[SevenNet-0 (machine-learned potential)] trigonal SrBa₂As₂ (P3̄m1, #164): average volume per atom = 37.8 Å³ per atom
[GGA-PBEsol] palmierite-type Ba₃Nb₂O₈ (R3̄m, #166), +1% biaxial strain in the (0001) plane, other dimensions held: electron effective mass = 0.43 m_0
[r²SCAN] monoclinic Al₅Ga₃N₆Sb₂ (Cm, #8): crystallographic density Dx = 4.873 g cm⁻³, average nearest-neighbour interatomic distance = 2.007 angstrom, lattice parameter a = 11.24 angstrom, lattice parameter b = 6.665 angstrom, unit-cell edge length c = 8.202 angstrom, β (conventional cell) = 131.8 degrees
[GGA-PBEsol] MgZn2S3 (I-4m2) (remark: without LO-TO splitting): highest phonon wavenumber at q = 0 (without LO–TO splitting) = 385 1/cm
[GGA-PBEsol] trigonal PbCdSeTe (P3m1, #156): theoretical lowest direct bandgap = 1.057 eV
[WC] orthorhombic Nb₄WCr₃N₄ (Amm2, #38) (remark: doubtful: it includes the strain energy of another functional's geometry): ΔEf = -1.01 eV atom⁻¹
[r²SCAN] monoclinic Cs₄CdZnSn₂ (C2/m, #12): aggregate shear-wave velocity VS = 0.985 km s⁻¹, Debye temperature derived from elastic moduli = 92.34 K
[GGA-PBEsol] ZrAl3-type Pd₃In, +1.5% uniaxial strain along [001], other dimensions held: theoretical bandgap = 0.00 eV